First-principles data

We ran DFT-r2SCAN on a-In-Ga-Zn-O (In:Ga:Zn = 1:3:2) containing an H_i defect (OH species in charge state -1, O–Ga bond length 1.95 Å, O–In bond length 2.15 Å, nonbonded H···O 1.78 Å to the next O) (remark: a learned potential made the glass; this method's wavenumbers just missed their lab check) and found that its harmonic O–H bond-stretching wavenumber is 3280 cm^-1, its O–H bond distance is 0.988 Å and its net charge on H by Bader partitioning is 0.61 e. We ran LAK on r2SCAN geometries on a Zn atom (with a share of the trapped electrons; neighbours O at 2.01, 2.01 and 2.22 Å; nearest metal Ga at 2.48 Å; 3.75 Å from the defect) at interstitial H (charge -1; as a hydroxyl; nearest metals Ga at 2.4 Å, Ga at 2.5 Å, Zn at 2.8 Å, Ga at 2.9 Å and Ga at 3.1 Å) in amorphous InGaZnO4 (remark: such values missed their lab check; a learned potential made the glass; metals trap two of the electrons, and in HSE06 such forms are almost never as stable as charge +1) and found that its ⁶⁷Zn quadrupolar coupling constant C_Q is 27.9 MHz and its quadrupolar asymmetry parameter ηQ is 0.70. We ran PW6B95-D3(BJ)//ωB97X-D3(BJ) on the gas-phase oxidative addition Rh(C2H4)2(acac) + H2 → RhH2(C2H4)2(acac) (acac: acetylacetonate) (remark: the same calculation in ωB97M-V missed its lab check on activation energies) and found that its enthalpy barrier at 298 K with respect to the free reactants on the singlet potential energy surface is 84.9 kJ mol⁻¹. When initially clean monoclinic HfO2(-111) with 6.9 HF per nm² adsorbed (surface area of 1.31 nm² per cell) is calculated with r2SCAN+rVV10 (remark: a rebuilt layer, which a real surface needn't reach), the vacuum level offset between the modified and unmodified surfaces (modified minus unmodified), referenced to the bulk-like region of the slab is 0.42 eV. We ran r2SCAN+rVV10 on wurtzite Al0.83Sc0.17N containing 12.5 at.% lanthanum relative to total cations (cell and ions relaxed to zero stress, single Al34Sc8La6N48 SQS cell) and found that its cell volume per cation is 24.13 Å^3, its lattice constant ratio (c/a) is 1.557 and its internal parameter u averaged over the cell is 0.3902. We ran ωB97X-D3(BJ) on gaseous WCl(OH) (name: chloro(hydroxo)tungsten) (remark: a ground state's spin is unsure) and found that its zero-point energy is 0.389 eV, its lowest harmonic vibrational frequency is 46 cm^-1 and its highest normal-mode frequency (harmonic) is 3965 cm^-1. We ran HSE06 on r2SCAN geometries on a Ga atom (bonded to 5 O; 3.80 Å from the defect) at interstitial H (charge -1; as a hydroxyl; nearest metals Ga at 2.4 Å, In at 2.7 Å, In at 2.9 Å, Zn at 2.9 Å and In at 3.1 Å) in amorphous InGaZnO_x (In/Ga/Zn molar ratio 2/1/1) (remark: such values missed their lab check; a learned potential made the glass; the structure isn't a minimum in HSE06; it may ionize in a larger cell; metals trap two of the electrons, and in HSE06 such forms are almost never as stable as charge +1; includes a lasting rearrangement of the glass) and found that its ⁷¹Ga quadrupolar coupling constant C_Q is 23.4 MHz. We ran HSE06-D3(BJ)//r2SCAN+rVV10 on the reaction Zr* + F* + CH3OH(g) → Zr(OCH3)* + HF(g) at a top Zr atom (originally bonded to 6 F) on β-ZrF4(-111) (1.80 nm² cell) (remark: not checked against measurements) and found that its reaction energy of the ligand uptake step is 0.05 eV. When an O atom (bonded to Ru) of intact adsorbed RuO4 on bare Ru(0001) (coverage 0.99 per nm²) is calculated with r2SCAN+rVV10 (remark: partly dissociated, with a bond stretched by over 18%; at best metastable, as a reacted form is lower), the O–Ru bond length is 1.67 Å and the vertical offset Δz from the highest non-H atom of the pre-adsorption surface is 3.4 Å. When the 180° domain wall on (100) in polar orthorhombic (Pca21) ZrO2 (with the tetragonal pattern kept and the polar layers in register, at -3% biaxial strain across the polar axis) is calculated with LDA on r2SCAN+rVV10 geometries (remark: not checked against measurements), the domain-wall energy is 233.3 mJ/m² and the DW motion barrier for a uniform one-step displacement of the whole wall, O confined to its cation tetrahedron is 44.6 mJ/m². When an antiparallel HfSe2 homobilayer switching from AbC AcB to AbC BaC stacking by interlayer sliding (anion sites in capitals, lowest plane first, at a biaxial strain of -2%) is calculated with DFT (LDA) (remark: not checked against measurements; rough, as the gap is nearly or fully closed), the shift in the vacuum electrostatic potential step, Δ(V_above − V_below) is -48.6 mV, the reversible 2D polarisation P⊥ (half the absolute change in perpendicular dipole moment per unit area) is 0.215 pC/m, the sliding barrier ΔE is 11.70 meV per unit cell, the sliding energy barrier per unit area is 1.042 meV Å⁻² and the maximum interfacial shear stress between the sliding layers is 256 MPa. When wurtzite AlN with Ca on 16.7% of the cation sites and V on 8.33% of the cation sites (stress-free, one quasi-random Al36Ca8V4N48 cell) is calculated with DFT (LDA), the longitudinal bulk acoustic wave velocity along the c axis, open circuit is 9.05 km s⁻¹. When an intermediate of the gas-phase oxidative addition RhCl(PF3) + SiH2Cl2 → Rh(SiH2Cl)Cl2(PF3) (triplet, with both the old and the new bonds, off the path) is calculated with ωB97M-V//ωB97X-D3(BJ) (remark: not checked against measurements), the enthalpy at 298 K with respect to the infinitely separated reactants is -51.0 kJ mol⁻¹. When CH3CH2CH2CH3 adsorbed on Al/Ir-terminated IrAl(110) is calculated with optB88-vdW//rev-vdW-DF2 (remark: the same calculation in rev-vdW-DF2 missed its lab check on binding energies), the harmonic-oscillator adsorption free energy at 10 Pa, 200 °C is 0.62 eV, the harmonic-oscillator adsorption free energy at 10 Pa, 300 °C is 0.85 eV and the harmonic-oscillator adsorption free energy at 10 Pa, 400 °C is 1.07 eV. We ran optB88-vdW//rev-vdW-DF2 on the reaction Ni(Me-amd)2* → Ni(Me-amd)* + Me-amd* on Al/Ni-terminated NiAl(110) precovered with 4.9 CN per nm² (1.64 nm² cell, Me-amd: N,N'-dimethylacetamidinate) (remark: the same calculation in rev-vdW-DF2 missed its lab check on clean surfaces' barriers; the saddle has no imaginary mode on a rigid slab; the barrier may be too low, as DFT didn't follow the whole path) and found that its reverse barrier height, Eb,rev, from products at infinite separation on the surface is 1.64 eV and its apparent activation barrier, referenced to the gas-phase reactant is -3.04 eV. We ran rev-vdW-DF2//r2SCAN+rVV10 on H2O adsorbed on silicon (100)-(2×1) terminated with one H per dimer atom (intact molecule, surface coverage 0.85 nm^-2) (remark: not checked against measurements) and found that its Ead (negative values indicate attraction to the surface) is -0.21 eV. When the gas-phase dissociative electron attachment e⁻ + AsH2(NEt2) → AsH(NEt2)⁻ + H is calculated with r2SCAN-D4//ωB97X-D3(BJ) (remark: not checked against measurements), the thermodynamic energy threshold E_thr at 0 K is 1.83 eV. We ran LAK on r2SCAN geometries on a Zn atom (bonded to 5 O at 1.98 to 2.43 Å) in amorphous oxide of In and Zn in the atomic ratio 1:3 (quenched, defect-free, sample ID 3) (remark: such values missed their lab check; a learned potential made the glass) and found that its ⁶⁷Zn quadrupolar coupling constant C_Q is -20.5 MHz. When the complexation equilibrium [Mg(H2O)6]²⁺ + HPO4²⁻ ⇌ [Mg(HPO4)(H2O)5] + H2O in water (ligand, in any protonation state: phosphate) is calculated with PBE0-D3(BJ)/SMD//B3LYP-D4 with 12 explicit outer waters (remark: the same calculation in ωB97M-V/SMD missed its lab check; the method's mean absolute error on like measurements is 2.2 log units), the common logarithm of the equilibrium binding constant at 25 °C is 4.4. When the reaction HCHO* → CH2* + O* on Ru/Si-terminated CsCl-type RuSi(110) is calculated with harmonic transition-state theory on RPBE//rev-vdW-DF2, the 200 °C forward rate constant, log10(k/s⁻¹) is 2.0, the 300 °C forward rate constant, log10(k/s⁻¹) is 3.9, the 400 °C forward rate constant, log10(k/s⁻¹) is 5.3, the lg(k_rev/s⁻¹) at 300 °C, site-normalised, unit coverages is 4.1 and the log10 of the probability of reaction per surface impingement from the gas at 300 °C is -10.9. We ran RPBE ΔSCF on r2SCAN+rVV10 geometries on a Cl atom (bonded to Ti of the surface) of reacted SiHCl3 (split into Cl2HSi (on Si and Ti) and Cl (on Ti)) on clean (001)-oriented C54 TiSi2 surface (surface concentration Γ = 0.64 nm⁻²) (remark: its lab check passed, but had no case like this; the thin slab distorts; the surface is metastable, as it has a lower form; other products may be lower) and found that its Cl 2p3/2 core-level binding energy relative to EF (calibrated against one experimental peak) is 198.15 eV. When the gas-phase dissociative ionization e⁻ + Ni(CO)3(PH3) → Ni(CO)2(PH3) + CO⁺ + 2 e⁻ is calculated with B2GP-PLYP-D3(BJ)//ωB97X-D3(BJ) (remark: not checked against measurements), the thermodynamic energy threshold E_thr at 0 K is 15.76 eV. When gaseous Mo(CF3)Cl5 (name: pentachloro(trifluoromethyl)molybdenum) is calculated with binary-encounter-Bethe (BEB) theory on Hartree-Fock orbitals with an ωB97M-V threshold (remark: not checked against measurements; Hartree-Fock's electronic state may differ from DFT's), the σ_ion (total, electron impact, 100 eV) is 21.6 Å², the σ_ion (total, electron impact, 200 eV) is 17.8 Å², the σ_ion (total, electron impact, 500 eV) is 10.8 Å² and the σ_ion (total, electron impact, 1000 eV) is 6.64 Å². When an interstitial N atom beneath the Ir(111) surface (1.7 × 10¹⁴ N atoms/cm², most stable position down to a depth of 2.15 Å) is calculated with RPBE on rescaled rev-vdW-DF2 geometries (remark: the same calculation in rev-vdW-DF2 missed its lab check on pure metals), the energy change on absorbing one nitrogen atom from NH3 gas, leaving 3/2 H2 in the gas phase (negative if energy is released) is 2.90 eV and the ΔE relative to on-surface N is 2.00 eV.